Simulation summary

Compound & System & Functional & Remark & Enthalpy change from the free reactants at 298 K [kJ/mol] \\
\hline
the product complex of the gas-phase abstraction WO2Cl2 + SiH3 → WO2Cl + SiH3Cl & doublet & r²SCAN-D4//ωB97X-D3(BJ) & not checked against measurements; strong spin-orbit coupling is left out & -25.8 \\
reactant complex of the gas-phase abstraction Ru(C2H5)Cp(CO)2 + Cl → Ru(C2H4)Cp(CO)2 + HCl & S = 1/2 & r²SCAN-D4//ωB97X-D3(BJ) & not checked against measurements & -105.1 \\
the product complex of the gas-phase ligand exchange Rh(CH2CHCH2)(CO)2 + SiH3N(CH3)2 → Rh(N(CH3)2)(CO)2 + SiH3CH2CHCH2 & singlet & PW6B95-D3(BJ)//ωB97X-D3(BJ) & not checked against measurements & 92.1 \\
product complex (PC) for the ligand exchange MoF5(g) + AlH3(g) → MoHF4(g) + AlH2F(g) & S = 1/2 & ωB97M-V//ωB97X-D3(BJ) & not checked against measurements & -267.2 \\